{"formula": "saddle point for the gas-phase Nb(CH₃)₃Cl₂ + HI → Nb(CH₃)₂Cl₂I + CH₄ protonolysis reaction", "case": "singlet PES", "xc": "ωB97X-D3(BJ)", "Nb-C distance (breaking bond) [Å]": 2.27, "Nb-C Mayer bond order (breaking bond)": 0.89, "H-I distance (breaking bond) [Å]": 1.75, "H-I Mayer bond order (breaking bond)": 0.66, "Nb-I distance (forming bond) [Å]": 3.24, "Nb-I Mayer bond order (forming bond)": 0.39}